DFT results

Q: What does a symmetry test for piezoelectricity give for K2Se2Te (Immm)?
A: The largest shear piezoelectric strain constant is 0.0 pC/N.

Q: What does a symmetry test for piezoelectricity give for FNa3Se (Pm-3m)?
A: The largest shear piezoelectric strain constant is 0.0 pC/N.